DFT results

Task: estimate the r2SCAN-D4//PBE0-D3(BJ) result for the gas-phase reaction SnCl3(acac) → SnCl2(acac) + Cl (acac: acetylacetonato).
Answer: bond dissociation enthalpy at 298 K 337.1 kJ/mol

Task: estimate the r2SCAN-D4//PBE0-D3(BJ) result for the gas-phase reaction SnF2(OH)2 → SnF2(OH) + OH (remark: not checked against measurements).
Answer: bond dissociation enthalpy at 298 K 344.8 kJ/mol